When the (100) surface of RuB in I41md (8.5 Å film) is calculated with PET-OMAD-S (machine-learned potential), the surface energy is 3.5 J/m². When a Co3Mn3Si2(11-20) slab in R3m, no. 160 (5.9 Å thick) is calculated with PET-OMat-S (machine-learned potential), the surface energy is 2.2 J/m². When an AgInSTe(010) slab in Cc, no. 9 (4.3 Å thick) is calculated with r²SCAN, the surface energy is 0.3 J/m². We ran LDA on the (110) surface of Ta3Cr in P4/mmm (4.5 Å film) (remark: doubtful: it includes the strain energy of another functional's geometry) and found that its surface energy is 3.0 J/m². When a MoW5(100) slab in C2/m, no. 12 (14.2 Å thick) is calculated with PET-OMAD-S (machine-learned potential), the surface energy is 4.3 J/m². We ran r²SCAN on an In2Pd2Zn(100) slab in P4/mbm, no. 127 (10.3 Å thick) and found that its surface energy is 1.4 J/m². When an Al2MoO6(001) slab in P4_2/mnm, no. 136 (12.9 Å thick) is calculated with r²SCAN, the surface energy is 1.6 J/m². When the (100) surface of Cd4ZnTe5 in I-4 (20.2 Å film) is calculated with PET-OMAD-S (machine-learned potential), the surface energy is 0.5 J/m². When the (100) surface of MgCu5 in C2/m (3.9 Å film) is calculated with SG4 (remark: doubtful: it includes the strain energy of another functional's geometry), the surface energy is 1.9 J/m². When a Br5InNa4(100) slab in I4/m, no. 87 (19.2 Å thick) is calculated with TM (remark: doubtful: it includes the strain energy of another functional's geometry), the surface energy is 0.2 J/m². When the (101) surface of Hf5RhSb2 in I4/mcm (12.2 Å film) is calculated with SOGGA (remark: doubtful: it includes the strain energy of another functional's geometry), the surface energy is 1.8 J/m². We ran GGA-PBEsol on a Bi2Ni3Te2(001) slab in C2/m, no. 12 (11.5 Å thick) and found that its surface energy is 0.4 J/m². We ran HISS on a Mg4PtSi2(11-20) slab in R-3m, no. 166 (8.8 Å thick) (remark: doubtful: it includes the strain energy of another functional's geometry) and found that its surface energy is 0.9 J/m². When a CFe2Ge2ScY(010) slab in Cm, no. 8 (3.9 Å thick) is calculated with r²SCAN, the surface energy is 2.0 J/m². We ran GGA-PBEsol on an AuCsSe3U(110) slab in Cmcm, no. 63 (8.0 Å thick) and found that its surface energy is 0.5 J/m². We ran PET-OMat-S (machine-learned potential) on the (100) surface of Na2Tl3Br5 in C2/m (12.7 Å film) and found that its surface energy is 0.1 J/m². We ran GGA-PBEsol on the (101) surface of U2SbN2 in I4/mmm (3.6 Å film) and found that its surface energy is 1.4 J/m². We ran GGA-PBEsol on a GeNiSr2(11-20) slab in R3m, no. 160 (4.2 Å thick) and found that its surface energy is 0.7 J/m². When a RhSnSr(100) slab in P4/nmm, no. 129 (11.2 Å thick) is calculated with r2SCAN+SOC (remark: doubtful: it includes the strain energy of another functional's geometry), the surface energy is 0.7 J/m². When the (010) surface of KAuCdS2 in P2/c (5.3 Å film) is calculated with r2SCAN+rVV10, the surface energy is 0.7 J/m². We ran SevenNet-0 (machine-learned potential) on an InRhRuTi(110) slab in F-43m, no. 216 (6.6 Å thick) and found that its surface energy is 1.4 J/m². When a Ga3Y(0001) slab in R-3m, no. 166 (9.2 Å thick) is calculated with WC (remark: doubtful: it includes the strain energy of another functional's geometry), the surface energy is 1.2 J/m². We ran MACE-MPA-0 (machine-learned potential) on a NdNiSb2(100) slab in P4/nmm, no. 129 (4.3 Å thick) and found that its surface energy is 0.7 J/m². We ran GGA-PBEsol on an Al2Ru(101) slab in I4/mmm, no. 139 (8.8 Å thick) and found that its surface energy is 2.5 J/m². We ran GGA-PBEsol on an AlAs5BGa3(010) slab in Cm, no. 8 (3.9 Å thick) and found that its surface energy is 0.6 J/m². When a C2Ga2MoTa3(11-20) slab in P3m1, no. 156 (4.6 Å thick) is calculated with PET-MAD-S 1.6 (machine-learned potential), the surface energy is 2.7 J/m². We ran r2SCAN+SOC on a Ta2Ti2Zn(100) slab in Fmmm, no. 69 (5.2 Å thick) and found that its surface energy is 2.2 J/m². We ran r²SCAN on a NiTa8(110) slab in I4/mmm, no. 139 (13.5 Å thick) and found that its surface energy is 2.8 J/m². We ran GGA-PBEsol on a BaMnP2Se8(10-10) slab in P-3, no. 147 (10.5 Å thick) and found that its surface energy is 0.1 J/m². We ran PET-OMat-S (machine-learned potential) on a CrMo2W(110) slab in P4mm, no. 99 (6.5 Å thick) and found that its surface energy is 2.9 J/m². When a Mo6Ta(0001) slab in R-3m, no. 166 (6.4 Å thick) is calculated with vdW-DF2 (remark: doubtful: it includes the strain energy of another functional's geometry), the surface energy is 2.7 J/m². When a F8MgY2(110) slab in C2/m, no. 12 (11.0 Å thick) is calculated with r²SCAN, the surface energy is 1.1 J/m².